Calculated properties

When a (100)-oriented surface of Zn3SSe2 [#36] (film thickness 5.9 Å) is calculated with DFT-LDA (remark: doubtful: it includes the strain energy of another functional's geometry), the E_surf is 0.54 J/m². When a (11-20)-oriented surface of CrSe [#194] (film thickness 3.7 Å) is calculated with GGA-PBE (remark: not the ground state; doubtful: it includes the strain energy of another functional's geometry), the E_surf is 0.32 J/m². We ran MACE-MPA-0 (machine-learned potential) on a (11-20)-oriented surface of CoAg [#187] (film thickness 9.3 Å) and found that its E_surf is 0.70 J/m². We ran r2SCAN+rVV10 on the (010) surface of Na2CoGaO4 [C2/m] (4.4 Å film) and found that its E_surf is 1.98 J/m². We ran DFT-LDA on a (001)-oriented surface of B1 CdO (film thickness 18.8 Å) and found that its E_surf is 0.85 J/m². In the lab, CdO (Fm-3m) shows a mean surface energy of 0.5 J/m² (rough surface enthalpy from heat of dissolution of powder, heat of solution calorimetry). When a (101)-oriented surface of TlSe [#140] (film thickness 7.8 Å) is calculated with PET-OMAD-S (machine-learned potential) (remark: doubtful: the cells may differ in a second way, such as a distortion that only some of them made, so their differences needn't come from the stated change), the E_surf is 0.39 J/m². We ran SevenNet-l3i5 (machine-learned potential) on a (11-20)-oriented surface of Mn2IrCoGe2 [#187] (film thickness 4.1 Å) and found that its E_surf is 1.52 J/m². We ran GGA-PBE on a (101)-oriented surface of SrNi2Ge2 [#139] (film thickness 11.5 Å) (remark: doubtful: it includes the strain energy of another functional's geometry) and found that its E_surf is 0.99 J/m².